{"formula": "TiNbPtAl₅", "sg": "No. 25", "xc": "PBEsol", "theoretical band-gap energy [eV]": 0.0}
{"formula": "Cs₃Ag₂Br", "sg": "No. 123", "xc": "SCAN0", "theoretical band-gap energy [eV]": 1.3}